Simulation summary

## AlSnS2 (R-3m, No. 166)
r2SCAN results
heat of formation: -0.86 eV per atom

## Y2PdAs2 (P63mc, No. 186)
r²SCAN+D3(BJ) results
heat of formation: -1.53 eV per atom

## Sc2ZrN3 (P-3m1)
r2SCAN results
heat of formation: -2.15 eV per atom

## BaBiSbO4 (C2/m, No. 12)
MACE-MPA-0+D3(BJ) (machine-learned potential) results
heat of formation: -1.98 eV per atom

## VNi2Te3 (P21/m, No. 11), two-dimensional crystal, 1L
PET-OMat-S (machine-learned potential) results
remark: doubtful: it includes the strain energy of another functional's geometry
heat of formation: -0.30 eV per atom

## ZrTiI4 (Cm), sheet, 1 layer
TM results
remark: doubtful: it includes the strain energy of another functional's geometry
heat of formation: -1.05 eV per atom

## Ca2MgO3 (Immm, No. 71)
SevenNet-l3i5+D3(BJ) (machine-learned potential) results
heat of formation: -2.93 eV per atom

## Sc5GeS5 (C2/m)
r2SCAN results
heat of formation: -2.01 eV per atom